DFT results

Calculations on the gas-phase dissociative electron attachment e⁻ + Pd(allyl)(OH) → Pd(OH)⁻ + allyl with B2GP-PLYP-D3(BJ)//ωB97X-D3(BJ) (remark: not checked against measurements) yield a thermodynamic threshold (T = 0 K) of 1.54 eV.

Calculations on the gas-phase dissociative electron attachment e⁻ + GaMe2(dmp) → GaMe(dmp) + CH3⁻ (dmp: 3-dimethylaminopropyl) with r2SCAN-D4//ωB97X-D3(BJ) (remark: not checked against measurements) yield a thermodynamic threshold (T = 0 K) of 3.17 eV.

With B2GP-PLYP-D3(BJ)//ωB97X-D3(BJ), we obtain for the gas-phase dissociative electron attachment e⁻ + SiH2(tBu) → SiH2⁻ + tBu (remark: not checked against measurements) a thermodynamic threshold (T = 0 K) of 1.37 eV.

With PBE0-D3(BJ)//ωB97X-D3(BJ), we obtain for the gas-phase dissociative electron attachment e⁻ + SiMe2(SiMe3) → SiMe(SiMe3) + CH3⁻ (remark: not checked against measurements) a thermodynamic threshold (T = 0 K) of 3.15 eV.

With ωB97M-V//ωB97X-D3(BJ), we obtain for electron-induced heterolytic cleavage of an isolated Ge(O)H$_{2}$ molecule into O⁻ and the ion–neutral complex GeH$_{2}$⁺ (remark: not checked against measurements; unsure, as CCSD(T) disagrees) a thermodynamic threshold (T = 0 K) of 11.67 eV.

Calculations on the gas-phase ion-pair formation e⁻ + HfCl4(NMe3) → HfCl4⁻ + NMe3⁺ + e⁻ with B2GP-PLYP-D3(BJ)//ωB97X-D3(BJ) (remark: not checked against measurements) yield a thermodynamic threshold (T = 0 K) of 7.82 eV.

Calculations on IrI2⁻ formation by electron attachment to gas-phase IrOI2 with loss of a neutral oxygen atom with B2GP-PLYP-D3(BJ)//ωB97X-D3(BJ) (remark: not checked against measurements; includes a large, rough spin-orbit shift) yield a thermodynamic threshold (T = 0 K) of 1.54 eV.

Calculations on the gas-phase dissociative electron attachment e⁻ + GeF4(SMe2) → GeF3(SMe2) + F⁻ with r2SCAN-D4//ωB97X-D3(BJ) (remark: not checked against measurements) yield a thermodynamic threshold (T = 0 K) of 1.66 eV.